Calculated properties

HSE06 run on Al₈PtPd₃ (space group Pm-3m) (remark: doubtful: it includes the strain energy of another functional's geometry) finished: enthalpy of mixing ΔH_mix from the Fm-3m end members PdAl₂ and PtAl₂ = 2.218 meV/atom